At the DFT-PBEsol level, orthorhombic MoPt2Si3 [Pmc2_1] (+2% uniaxial strain along [100]) shows a density of states within about 0.4 eV of the Fermi level of 0.209 states/eV per atom, an energy relative to the unstrained cell of 4.157 meV/atom and a uniaxial stress, positive in tension of 4.548 GPa. According to DFT-PBEsol, orthorhombic InAg3O2 [Cmce] has a density of states within about 0.4 eV of the Fermi level of 0.120 states/eV per atom. According to rVV10, hexagonal NbMo2ReS8 [P-6m2] has a density of states within about 0.4 eV of the Fermi level of 0.409 states/eV per atom and a largest spin moment on one atom of 0.000 μB. At the DFT-PBEsol level, LaRu4P12 [Im-3] shows a density of states within about 0.4 eV of the Fermi level of 0.208 states/eV per atom. At the DFT-PBE level, tetragonal TaMo3 [I4/mmm] shows a density of states within about 0.4 eV of the Fermi level of 0.505 states/eV per atom. According to DFT (LDA), rhombohedral CsGa7 [R-3m] (+1% uniaxial strain along [0001]) has a density of states within about 0.4 eV of the Fermi level of 0.199 states/eV per atom, an energy relative to the unstrained cell of 0.613 meV/atom and a uniaxial stress, positive in tension of 0.880 GPa. According to DFT (r2SCAN), Co2RuO4 [Imma] has a density of states within about 0.4 eV of the Fermi level of 0.267 states/eV per atom, a spin polarisation near the Fermi level of 38.78 % and a largest spin moment on one atom of 2.342 μB. At the DFT (LDA) level, orthorhombic ordered CoSn0.5Si0.5 [Imm2] (-3% biaxial strain in the (100) plane, other dimensions held) shows a density of states within about 0.4 eV of the Fermi level of 0.595 states/eV per atom. At the optB88-vdW level, monoclinic HfZrN [Pm] (+1.5% biaxial strain in the (001) plane) shows a density of states within about 0.4 eV of the Fermi level of 0.525 states/eV per atom. At the DFT-PBEsol level, trigonal ordered Zr0.5Ti0.5As [P3m1] (P3m1 order with 32% unlike pairs) shows a density of states within about 0.4 eV of the Fermi level of 0.430 states/eV per atom and an energy relative to the P-6m2 order with 27% unlike pairs of 1.633 meV/atom. At the DFT-PBE level, orthorhombic SrMnCO2 [Pmmm] shows a density of states within about 0.4 eV of the Fermi level of 0.328 states/eV per atom and a largest spin moment on one atom of 1.758 μB. According to DFT (r2SCAN), monoclinic ordered Hf0.5Ti0.5NbO4 [Pm] has a density of states within about 0.4 eV of the Fermi level of 0.437 states/eV per atom.